LaSCl in P2_1/c; DFT (PBE); net moment 0.0 μB/atom